DFT results

Task: estimate the r2SCAN result for the (10-11) surface plane of trigonal In<sub>5</sub>As<sub>3</sub>Se<sub>3</sub> (space group P31m).
Answer: surface energy γ 0.56 J/m²

Task: estimate the r2SCAN result for the (211) surface plane of L12 TaIr<sub>3</sub>.
Answer: surface energy γ 3.44 J/m²

Q: What does r2SCAN+rVV10 give for the (110) surface of PdN6O14 (space group P21/c)?
A: The surface energy γ is 0.19 J/m².

Q: What does r2SCAN give for the (001) surface plane of monoclinic barium dititanate (space group C2) (terminated at a different atomic plane)?
A: The surface energy γ is 1.00 J/m².

Q: What does r2SCAN give for the (30-31) surface of TmZr5 (space group P-62m)?
A: The surface energy γ is 1.72 J/m².

Q: What does r2SCAN+rVV10 give for the (111) surface of KBaVO4 (space group Pnma)?
A: The surface energy γ is 0.69 J/m².

Task: estimate the r2SCAN+rVV10 result for the (20-1) surface of Ag2In2Se3S (space group C2).
Answer: surface energy γ 0.49 J/m²

Task: estimate the PBEsol result for the (102) surface of TaNb2O6 (space group P42/mnm).
Answer: surface energy γ 1.16 J/m²

Task: estimate the r2SCAN result for the (10-10) surface plane of trigonal germanium nitride (space group P31c) (remark: may be polar).
Answer: surface energy γ 2.08 J/m²

Q: What does r2SCAN give for the (11-20) surface plane of trigonal Sc<sub>2</sub>Pd<sub>3</sub>Ga (space group P-3m1)?
A: The surface energy γ is 1.25 J/m².

Q: What does r2SCAN give for the (114) surface of Mg8CdBe7Te16 (space group I-4)?
A: The surface energy γ is 0.36 J/m².

Task: estimate the r2SCAN+rVV10 result for the (102) surface plane of tetragonal MgZnSi<sub>2</sub>As<sub>4</sub> (space group I-4).
Answer: surface energy γ 0.89 J/m²